Relaxed structures from a DFT study of a free-standing (010) film of 6 cation layers cut from polar orthorhombic (Pca21) Hf0.5Zr0.5O2; polar axis c, Hf and Zr in alternate planes, with 3 H2O taken up on each face per 27 Å² cell

They can include metastable forms, forms that only their symmetry keeps from distorting, and reference structures, such as a clean host or a free molecule. Many lattices were held, and may come from another functional. Learned potentials proposed many of the starting structures, and made any amorphous part.

A film (12 H, 6 Hf, 30 O and 6 Zr atoms), relaxed in r2SCAN+rVV10:
54
Lattice="5.0614 0 0 -0.0189 5.2481 0 0 0 34.1" pbc="T T F"
H 3.62 5.244 6.999
O 3.214 0.624 7.588
H 2.474 0.113 8.024
H 3.92 2.491 8.291
H 0.591 4.158 8.769
O 4.214 3.086 8.996
O 1.402 4.621 9.062
H 4.061 0.436 9.16
H 1.506 2.413 9.195
O 1.797 1.989 10.009
O 4.263 0.571 10.109
Hf 1.193 0.183 10.894
Zr 3.741 2.503 10.878
O -0.011 3.878 11.81
O 2.493 4.041 11.808
O 2.497 1.311 12.253
O 5.046 1.373 12.261
Hf 1.26 2.817 13.19
Zr 3.772 5.111 13.191
O 3.129 3.296 14.136
O 0.602 4.578 14.163
O 3.135 0.673 14.933
O 0.618 1.953 14.916
Hf 1.273 0.195 15.891
Zr 3.797 2.478 15.881
O 0.003 3.887 16.845
O 2.516 4.031 16.841
O 0.012 1.261 17.263
O 2.525 1.406 17.262
Hf 1.265 2.818 18.214
Zr 3.787 5.101 18.226
O 3.129 3.291 19.164
O 0.606 4.571 19.198
O 0.615 1.948 19.943
O 3.133 0.666 19.971
Hf 1.262 0.188 20.925
Zr 3.789 2.481 20.906
O 2.49 3.925 21.841
O 5.034 3.987 21.849
O 5.05 1.255 22.298
O 2.513 1.417 22.302
Hf 1.2 2.798 23.199
Zr 3.714 5.109 23.239
O 1.702 4.687 24.01
O 4.345 3.272 24.092
H 4.05 2.756 24.852
H 1.494 4.817 24.96
O 3.914 0.675 25.082
O 1.677 2.154 25.057
H 3.072 1.116 25.34
H 1.377 2.735 25.769
H 4.991 5.175 26.128
O 0.685 4.673 26.537
H 1.149 0.062 27.101

A film (12 H, 6 Hf, 30 O and 6 Zr atoms), relaxed in r2SCAN+rVV10:
54
Lattice="5.0614 0 0 -0.0189 5.2481 0 0 0 34.3" pbc="T T F"
H 3.576 5.236 7.009
O 3.174 0.615 7.603
H 2.438 0.102 8.043
H 3.889 2.481 8.31
H 0.561 4.142 8.79
O 4.187 3.074 9.016
O 1.374 4.605 9.083
H 4.034 0.422 9.178
H 1.483 2.4 9.212
O 1.772 1.975 10.026
O 4.237 0.558 10.127
Hf 1.167 0.17 10.913
Zr 3.715 2.49 10.898
O 5.025 3.865 11.83
O 2.468 4.029 11.828
O 2.471 1.299 12.273
O 5.02 1.361 12.28
Hf 1.235 2.805 13.209
Zr 3.747 5.099 13.21
O 3.104 3.286 14.157
O 0.577 4.566 14.185
O 0.595 1.941 14.934
O 3.114 0.664 14.952
Hf 1.255 0.184 15.911
Zr 3.779 2.47 15.9
O -0.013 3.873 16.871
O 2.499 4.026 16.867
O -0.005 1.248 17.281
O 2.508 1.402 17.28
Hf 1.245 2.807 18.238
Zr 3.768 5.095 18.249
O 3.095 3.293 19.2
O 0.574 4.552 19.235
O 3.099 0.669 19.977
O 0.581 1.928 19.955
Zr 3.772 2.476 20.931
Hf 1.252 0.179 20.952
O 5.033 3.901 21.89
O 2.494 4 21.891
O 5.047 1.288 22.327
O 2.513 1.376 22.318
Hf 1.252 2.789 23.246
Zr 3.779 5.107 23.283
O 0.72 4.671 24.067
O 3.15 3.286 24.173
H 3.398 2.649 24.862
H 0.891 4.778 25.023
O 3.576 0.733 25.096
O 0.876 2.133 25.108
H 0.102 1.585 25.332
H 2.927 0.405 25.735
H 1.294 3.37 26.245
O 1.518 4.253 26.642
H 0.831 4.426 27.291
